Calculated properties

## breyite (CaSiO₃) in P1̄, #2, 300 K
r2SCAN results
wavenumber below which vibrational modes carry 50% of the heat current: 69 cm^-1
wavenumber below which vibrational modes carry 90% of the heat current: 200 cm^-1

## CuIn3P2S2 in P-4m2, at 300 K
r2SCAN results
wavenumber below which vibrational modes carry 50% of the heat current: 37 cm^-1
wavenumber below which vibrational modes carry 90% of the heat current: 87 cm^-1

## tetragonal Sc₁₁Ge₁₀ in I4/mmm, #139, 300 K
r2SCAN results
wavenumber below which vibrational modes carry 50% of the heat current: 52 cm^-1
wavenumber below which vibrational modes carry 90% of the heat current: 137 cm^-1

## orthorhombic RbGd₂CuS₄ in Cmcm, #63, 300 K
r2SCAN results
wavenumber below which vibrational modes carry 50% of the heat current: 45 cm^-1
wavenumber below which vibrational modes carry 90% of the heat current: 92 cm^-1

## monoclinic Gd₂SiO₅ in C2/c, #15, 300 K
r2SCAN results
wavenumber below which vibrational modes carry 50% of the heat current: 45 cm^-1
wavenumber below which vibrational modes carry 90% of the heat current: 141 cm^-1

## orthorhombic LaAlO₃ in Imma, #74, 300 K
r2SCAN results
wavenumber below which vibrational modes carry 50% of the heat current: 189 cm^-1
wavenumber below which vibrational modes carry 90% of the heat current: 463 cm^-1

## wurtzite BP, 600 K
r2SCAN results
wavenumber below which vibrational modes carry 50% of the heat current: 188 cm^-1
wavenumber below which vibrational modes carry 90% of the heat current: 353 cm^-1

## rhombohedral PtSc₆O₁₂ in R3̄, #148, 300 K
r2SCAN results
wavenumber below which vibrational modes carry 50% of the heat current: 64 cm^-1
wavenumber below which vibrational modes carry 90% of the heat current: 239 cm^-1

## tetragonal Zn₂SnGeN₄ in I4̄, #82, 600 K
r2SCAN results
wavenumber below which vibrational modes carry 50% of the heat current: 70 cm^-1
wavenumber below which vibrational modes carry 90% of the heat current: 136 cm^-1

## orthorhombic PtSiS in Pca2₁, #29, 600 K
r2SCAN results
wavenumber below which vibrational modes carry 50% of the heat current: 78 cm^-1
wavenumber below which vibrational modes carry 90% of the heat current: 114 cm^-1

## monoclinic Li₂AlO(BO₃) in P2₁/c, #14, 300 K
r2SCAN results
wavenumber below which vibrational modes carry 50% of the heat current: 72 cm^-1
wavenumber below which vibrational modes carry 90% of the heat current: 168 cm^-1

## tetradymite-type Sb₂Te₂Se, 300 K
r²SCAN+rVV10 results
wavenumber below which vibrational modes carry 50% of the heat current: 32 cm^-1
wavenumber below which vibrational modes carry 90% of the heat current: 103 cm^-1

## Al3CrO6 in Pc, at 600 K
r²SCAN+U results
wavenumber below which vibrational modes carry 50% of the heat current: 125 cm^-1
wavenumber below which vibrational modes carry 90% of the heat current: 302 cm^-1

## pyroxene CaMnGe₂O₆, 300 K
r²SCAN+U results
wavenumber below which vibrational modes carry 50% of the heat current: 68 cm^-1
wavenumber below which vibrational modes carry 90% of the heat current: 216 cm^-1

## scheelite-type LuVO₄ in I4₁/a, #88, 600 K
r2SCAN results
wavenumber below which vibrational modes carry 50% of the heat current: 64 cm^-1
wavenumber below which vibrational modes carry 90% of the heat current: 316 cm^-1

## orthorhombic CaNi₂O₃(O₂) in Pmmn, #59, 300 K
r²SCAN+U results
wavenumber below which vibrational modes carry 50% of the heat current: 75 cm^-1
wavenumber below which vibrational modes carry 90% of the heat current: 202 cm^-1

## orthorhombic RbNa₂BO₃ in Pmmn, #59, 300 K
r2SCAN results
wavenumber below which vibrational modes carry 50% of the heat current: 56 cm^-1
wavenumber below which vibrational modes carry 90% of the heat current: 204 cm^-1

## LaMoN3 in R3c, at 600 K
r2SCAN results
wavenumber below which vibrational modes carry 50% of the heat current: 68 cm^-1
wavenumber below which vibrational modes carry 90% of the heat current: 379 cm^-1

## monoclinic PrPO₄ in P2₁/c, #14, 600 K
r2SCAN results
wavenumber below which vibrational modes carry 50% of the heat current: 64 cm^-1
wavenumber below which vibrational modes carry 90% of the heat current: 276 cm^-1

## SnGe2Si in I-42d, at 600 K
r2SCAN results
wavenumber below which vibrational modes carry 50% of the heat current: 47 cm^-1
wavenumber below which vibrational modes carry 90% of the heat current: 109 cm^-1

## tetragonal KNaEuNbO₅ in P4/nmm, #129, 300 K
r2SCAN results
wavenumber below which vibrational modes carry 50% of the heat current: 48 cm^-1
wavenumber below which vibrational modes carry 90% of the heat current: 252 cm^-1

## orthorhombic Ru₇IrO₁₆ in Immm, #71, 600 K
r2SCAN results
wavenumber below which vibrational modes carry 50% of the heat current: 90 cm^-1
wavenumber below which vibrational modes carry 90% of the heat current: 219 cm^-1

## rhombohedral Sr₂Hf₇O₁₆ in R3̄, #148, 600 K
r2SCAN results
wavenumber below which vibrational modes carry 50% of the heat current: 61 cm^-1
wavenumber below which vibrational modes carry 90% of the heat current: 154 cm^-1

## rhombohedral CsNdS₂ in R3̄m, #166, 300 K
r²SCAN+rVV10 results
wavenumber below which vibrational modes carry 50% of the heat current: 49 cm^-1
wavenumber below which vibrational modes carry 90% of the heat current: 110 cm^-1